First-principles data

compound, symmetry, method, remark, result
Zn4Sb2O9, "P-3c1, #165", G0W0 from r²SCAN, -, calculated band gap by G0W0 3.43 eV
monoclinic NbAs2(001) on hexagonal AlN(10-10), -, r²SCAN+rVV10, this method failed a lab check: work of separation, work of separation 2.08 J/m²
ZnSe0.5Te0.5/ZnSe heterojunction on GaAs(001), -, HSE06 + SOC, -, electron barrier from the first layer into the second -0.347 eV; hole barrier from the first layer into the second 0.750 eV; calculated first layer's gap 1.92 eV; calculated second layer's gap 2.32 eV
fluorite CaF2(110) on MoSi2-type OsAl2(101), -, r²SCAN+rVV10, -, work of separation 0.910 J/m²; shortest distance across 1.81 Å; interface dipole -2.52 eV
β-In0.25Ga1.75O3/β-Al0.25In0.25Ga1.5O3 heterojunction on β-Al0.25In0.25Ga1.5O3(001), -, a dielectric-dependent hybrid + SOC, -, electron barrier from the first layer into the second 0.160 eV; calculated first layer's gap 4.78 eV; calculated second layer's gap 4.93 eV
Ti2AlN contact to BeTe(001), -, r2SCAN, -, interface energy -0.189 J/m²
Y on GaP(110), -, r²SCAN with HSE06 band edges, this method failed a lab check: a barrier's change between two contacts on one III–V crystal; this method failed a lab check: a barrier's change between two nitrides or other such compounds on Si or Ge, electron barrier 1.10 eV; hole barrier 1.13 eV
film of cubic RbF(100) on orthorhombic PdP2O6(210), -, r²SCAN+rVV10 with HSE06 band edges, -, valence offset (film less substrate) -1.62 eV; conduction offset (film less substrate) 2.17 eV
HfRuRh2In2, "Cmmm, #65", r2SCAN, -, formation energy -0.66 eV per atom
cubic ZnSe(110) on cubic CoAl2O4(110), -, r²SCAN+rVV10, -, work of separation 1.07 J/m²; shortest distance across 1.95 Å; interface dipole 0.144 eV
Ti2Cr3Ge, P63/mmc, r2SCAN, -, formation energy -0.13 eV per atom
film of cubic InP(110) on ferroelectric orthorhombic HfO2(110), -, r²SCAN+rVV10 with HSE06 band edges, -, valence offset (film less substrate) 2.63 eV; conduction offset (film less substrate) -2.03 eV